Calculated properties

We ran r2SCAN meta-GGA on Mn2P2S7 [C2, #5] and found that its largest spin moment within a sphere is 4.17 μB and its best other order less best altermagnet is -7.8 meV per magnetic atom. When intermetallic Sc2Mn3 [Cmce, #64] is calculated with r2SCAN meta-GGA, the largest spin moment within a sphere is 3.25 μB and the best other order less best altermagnet is -138 meV per magnetic atom. We ran r2SCAN meta-GGA on the calcium lanthanum copper oxide CaLa2Cu2O7 [I4/mmm, #139] and found that its largest spin moment within a sphere is 0.67 μB. We ran r2SCAN meta-GGA on the magnesium cobalt rhodium nitride MgCoRh2N [P4/mmm, #123] and found that its largest spin moment within a sphere is 1.51 μB. When the cadmium manganese indium bromide CdMnInBr5 [C2/c, #15] is calculated with r2SCAN+U+rVV10, the largest spin moment within a sphere is 4.42 μB. When the bismuth copper fluoride Bi2CuF12 [P-1, #2] is calculated with r2SCAN+U+rVV10, the largest spin moment within a sphere is 0.83 μB. We ran r2SCAN+U on RbCrF5 [Pmc21] and found that its largest spin moment within a sphere is 1.59 μB, its mean spin splitting in the top 1 eV of filled states is 0.000 eV, its mean spin splitting in the bottom 1 eV of empty states is 0.00 eV and its best other order less best altermagnet is 0.0 meV per magnetic atom. When Sc3CoRh2 [P-3m1] is calculated with r2SCAN meta-GGA, the largest spin moment within a sphere is 1.34 μB.